Formula  Case  Method  Remark  Gallium-71 quadrupolar coupling C_Q [MHz]
low-density a-InGaZnO4 model with ρ = 5.53 g·cm⁻³  Ga atom (bonded to 4 O at 1.78 to 1.97 Å), defect-free quenched configuration #8  HSE06 on r²SCAN geometries  such values missed their lab check; a learned potential made the glass; the sign means little, as η is near 1  -22.5